DFT results

formula  case  theory  remark  result
vacuum-separated HfO2 (001) slab containing 4 cation layers and constructed from the monoclinic structure (space group P21/c)  bare  r2SCAN+rVV10  the same calculation in HSE06 missed its lab check; the k-mesh can miss a band edge  ionisation potential from the bulk valence band maximum averaged over the two faces 7.80 eV
vacuum-separated ZrO2 (100) slab containing 12 cation layers and constructed from the monoclinic structure (space group P21/c)  bare  one-shot HSE06 on r2SCAN+rVV10 orbitals and geometries  not checked against measurements; the k-mesh can miss a band edge  ionisation potential averaged over the two faces 8.25 eV; electron affinity averaged over both surfaces 3.17 eV; calculated VBM–CBM gap (counting any surface states) 5.08 eV
a free-standing (100) film of 8 cation layers cut from anatase (I41/amd) TiO2  2×1 cell, with 2 × (O replaced by 2 F) on each face per 72 Å² cell  r2SCAN+rVV10  not checked against measurements; the k-mesh can miss a band edge  ionisation potential averaged over the two faces 8.71 eV; electron affinity averaged over both surfaces 5.92 eV; calculated VBM–CBM gap (counting any surface states) 2.79 eV
a free-standing (-111) film of 5 cation layers cut from monoclinic (P21/c) Hf0.5Zr0.5O2  Hf and Zr in alternate planes, with 1 × (O replaced by 2 Cl) on each face per 44 Å² cell  r2SCAN+rVV10  the same calculation in HSE06 missed its lab check; the k-mesh can miss a band edge  depth of the bulk valence band maximum below the higher of the two surface vacuum levels 8.07 eV; ionization energy (IE) from the bulk VBM to the lower of the two faces' vacuum levels 8.04 eV